{"compound": "strontium pernitride", "space_group": "I4/mmm, no. 139", "method": "r²SCAN", "magnetic moment per atom [μ_B/atom]": 0.00}
{"compound": "Na3AlF6", "space_group": "Immm", "method": "r²SCAN", "magnetic moment per atom [μ_B/atom]": 0.00}
{"compound": "K3AlH6", "space_group": "P21/c", "method": "r²SCAN", "magnetic moment per atom [μ_B/atom]": 0.00}
{"compound": "defect chalcopyrite mercury selenogallate", "method": "r2SCAN+rVV10", "magnetic moment per atom [μ_B/atom]": 0.00}
{"compound": "CaMnFeGe2", "space_group": "P4/nmm, no. 129", "method": "r²SCAN", "magnetic moment per atom [μ_B/atom]": 0.00}
{"compound": "Sr2FeAlO6", "space_group": "Fm-3m, no. 225", "method": "r2SCANh", "magnetic moment per atom [μ_B/atom]": 0.00}
{"compound": "SrAuZn2Ge", "space_group": "I4mm, no. 107", "method": "r²SCAN", "magnetic moment per atom [μ_B/atom]": 0.00}
{"compound": "Ga4SnO8", "space_group": "C2/m, no. 12", "method": "r²SCAN", "magnetic moment per atom [μ_B/atom]": 0.00}
{"compound": "chalcopyrite zinc silicon diarsenide", "space_group": "I-42d, no. 122", "method": "r2SCAN+rVV10", "magnetic moment per atom [μ_B/atom]": 0.00}
{"compound": "calcium pyroniobate", "space_group": "Cmcm, no. 63", "method": "r²SCAN", "magnetic moment per atom [μ_B/atom]": 0.00}
{"compound": "NbVO4", "space_group": "Pbcn, no. 60", "method": "HSE", "magnetic moment per atom [μ_B/atom]": 0.17}
{"compound": "Cr3MoO6", "space_group": "R3, no. 146", "method": "r2SCAN+U+rVV10", "magnetic moment per atom [μ_B/atom]": 0.00}
{"compound": "chalcopyrite MgSnP2", "method": "r²SCAN", "magnetic moment per atom [μ_B/atom]": 0.00}
{"compound": "CaRu3O12", "space_group": "Cc", "method": "r²SCAN", "magnetic moment per atom [μ_B/atom]": 0.12}
{"compound": "Ag5Cr2F12", "space_group": "C2/m", "method": "r2SCAN+U", "magnetic moment per atom [μ_B/atom]": 0.00}
{"compound": "Sr3Fe2O7", "space_group": "Cmcm, no. 63", "method": "r²SCAN", "remark": "the magnetic order is undecided", "magnetic moment per atom [μ_B/atom]": 0.66}
{"compound": "α-gallium oxide hydroxide", "method": "r²SCAN", "magnetic moment per atom [μ_B/atom]": 0.00}
{"compound": "silicon monotelluride", "space_group": "Cmc2_1, no. 36", "method": "r²SCAN", "magnetic moment per atom [μ_B/atom]": 0.00}
{"compound": "Nb4V2Si5", "space_group": "Ibam, no. 72", "method": "r²SCAN", "magnetic moment per atom [μ_B/atom]": 0.00}
{"compound": "LaMg2Cu2", "space_group": "C2/m, no. 12", "method": "r²SCAN", "magnetic moment per atom [μ_B/atom]": 0.00}
{"compound": "Ag2InGaTe2Se2", "space_group": "C2, no. 5", "method": "r²SCAN", "magnetic moment per atom [μ_B/atom]": 0.00}
{"compound": "Cs2TeSe4", "space_group": "C2/m, no. 12", "method": "r2SCAN+rVV10", "magnetic moment per atom [μ_B/atom]": 0.00}
{"compound": "CaAlSi2", "space_group": "P-3m1, no. 164", "method": "r²SCAN", "magnetic moment per atom [μ_B/atom]": 0.00}
{"compound": "half-Heusler zirconium nickel stannide", "space_group": "F-43m, no. 216", "method": "r²SCAN", "magnetic moment per atom [μ_B/atom]": 0.00}
{"compound": "Cu2CoO4", "space_group": "Fd-3m, no. 227", "method": "r2SCAN+U", "magnetic moment per atom [μ_B/atom]": 0.14}
{"compound": "Zn5Se4S", "space_group": "I-4, no. 82", "method": "HSE", "magnetic moment per atom [μ_B/atom]": 0.00}
{"compound": "Mn2AlCr3S8", "space_group": "R-3m, no. 166", "method": "r²SCAN", "magnetic moment per atom [μ_B/atom]": 0.00}
{"compound": "CaV4O9", "space_group": "P4/n, no. 85", "method": "HSE", "magnetic moment per atom [μ_B/atom]": 0.00}
{"compound": "CuV3O8", "space_group": "P-1, no. 2", "method": "r2SCAN+U", "magnetic moment per atom [μ_B/atom]": 0.00}
{"compound": "quadruple perovskite NaMn7O12", "space_group": "Im-3, no. 204", "method": "r²SCAN", "magnetic moment per atom [μ_B/atom]": 1.30}
{"compound": "GdPdZn", "space_group": "Pnma, no. 62", "method": "r²SCAN", "magnetic moment per atom [μ_B/atom]": 0.00}
{"compound": "SrMn4O8", "space_group": "C2/m, no. 12", "method": "r2SCAN+U", "remark": "the magnetic order is undecided", "magnetic moment per atom [μ_B/atom]": 1.08}